{"compound": "isolated neutral H–Au diatomic system", "system": "lowest-energy state found, zero impact parameter, as a function of c.m. collision energy", "method": "scalar-relativistic ωB97M-V", "remark": "not checked against measurements", "apsis of the collision at 1000 eV [Å]": 0.2261, "apsis of the collision at 3000 eV [Å]": 0.1319}
{"compound": "Pca2₁ ZrO₂ with 6.25% Sc on cation sites, compensated by vacancies on 1.56% of O sites", "system": "(001) film, +1% biaxial strain, Zr₃₀Sc₂O₆₃ SQS cell, homogeneous polarization switching via the tetragonal phase", "method": "DFT-PBEsol", "remark": "not checked against measurements", "ferroelectric switching barrier [meV per formula unit]": 33.9, "energy difference between the reversed and initial states at fixed dopant positions [meV per formula unit]": 4.3, "half the switched polarization along c [μC/cm2]": 47.1}